orthorhombic GeMgSr (#62)
functional: DFT (r2SCAN)
magnetic moment per atom: 0.00 Bohr magnetons per atom